As measured, unstrained RbCl (rocksalt, Fm-3m) has a band gap of 8.2 eV (80 K, direct, Γ15(3/2)-Γ1 interband threshold, optical absorption). B2 RbCl (+3.6% uniaxial strain parallel to [110]) was studied in GW (G0W0 from LDA), where its computed band gap equals 7.68 eV.
Zr2Al3C4 in P63/mmc was studied in PW91, where its computed band gap equals 0.00 eV.
LiAuCo2O4 in C2/m was studied in RPBE, where its computed band gap equals 0.48 eV.
Pb2ZrHfO6 in P4/mmm was studied in DFT-PBEsol, where its computed band gap equals 2.24 eV.
Au3Ag4In5 in P3m1 (ε_biax = +1% in the (0001) plane, all other strains zero) was studied in PBE+D3(BJ), where its computed band gap equals 0.00 eV.
In experiments on GeTe (amorphous), the optical gap is 0.5 eV (300 K, photon energy where absorption coefficient is 100 cm-1, optical absorption). Within rVV10, GeTe in Pnma is found to have a computed band gap of 0.63 eV.
pyrochlore AgTaO3 in Fd-3m (biaxial ε_∥ = +1.2%, (110) plane) was studied in DFT-HSE06, where its computed band gap equals 2.44 eV.
Within LDA (VWN), a sheet of CdPb3O4 is found to have a computed band gap of 1.44 eV.
LuNbO4 in P-4m2 (pressure: 5 GPa) was studied in DFT-PBE, where its computed band gap equals 1.43 eV.
Within HSE06@PBE, SrC2 in I4/mmm (on the lattice of BaC2) is found to have a computed band gap of 3.37 eV.
Within DFT-r2SCAN, WMo2 in P-3m1 (-1% biaxial strain in the (0001) plane) is found to have a computed band gap of 0.00 eV.
Within DFT (LDA), Ge5Si2C in P3m1 (+1.5% uniaxial strain along [11-20]) is found to have a computed band gap of 0.00 eV.
BaCaTi2O6 in P4/mmm was studied in HSEsol, where its computed band gap equals 3.27 eV.
ZrMoN2 in P-6m2 (biaxial ε_∥ = +1%, (10-10) plane) was studied in DFT-r2SCAN, where its computed band gap equals 0.00 eV.
Within rSCAN, Hf2Ti5N7 in Immm is found to have a computed band gap of 0.00 eV.
Ge4OS3 in Pm (-1.6% uniaxial strain parallel to [010]) was studied in SCAN, where its computed band gap equals 1.06 eV.
Within DFT (LDA), Cu2ZnSnO4 in P-3m1 (biaxial ε_∥ = +2.25%, (0001) plane) is found to have a computed band gap of 0.00 eV.
Within DFT-PBEsol, phenacite-type Ge3N4 is found to have a computed band gap of 1.70 eV.
Within GLLB-SC, Li2TaNbO6 in R3 is found to have a computed band gap of 6.05 eV.
Within GFN1-xTB (tight binding), SnSi4Ge5 in Cm (+0.8% uniaxial strain along [001]) is found to have a computed band gap of 0.32 eV.
Within DFT-PBEsol, HfMoO5 in I4mm is found to have a computed band gap of 0.93 eV.
LuAlTa2O8 in P2 (lattice fixed to that of LuScTa2O8) was studied in DFT-PBE, where its computed band gap equals 3.41 eV.
lacunar spinel Mo4GaSe8 (biaxial ε_∥ = -2.4%, (110) plane) was studied in DFT-PBEsol, where its computed band gap equals 0.00 eV.
Within DFT-PBE, HfWTaC3 in P3m1 is found to have a computed band gap of 0.00 eV.
Within PBE0, Ge2SiC in P-6m2 (pressure: 6 GPa) is found to have a computed band gap of 0.00 eV.
Within HSE06@PBE, SnCSi2O8 in C2 (biaxial ε_∥ = -1.5%, (010) plane) is found to have a computed band gap of 4.77 eV.
Within DFT-PBEsol, YbMg2SbBi in P3m1 (-1.5% uniaxial strain along [0001]) is found to have a computed band gap of 0.00 eV.
Measurements on ZnSe0.5Te0.5 (alloy, F-43m) find a band gap of 2.3 eV. Zn2SeTe in P3m1 was studied in HSE06@PBE, where its computed band gap equals 1.20 eV.
Within PBE+D3, AuCuSn2 in Pmma is found to have a computed band gap of 0.00 eV.
Within DFT-PBE, a two-dimensional structure of NaGaSSe is found to have a computed band gap of 0.00 eV.
Ge3SSe2 in P-3m1 was studied in B3LYP, where its computed band gap equals 0.81 eV.
Na2HgI4 in I-4 was studied in PBE0@PBE, where its computed band gap equals 3.95 eV.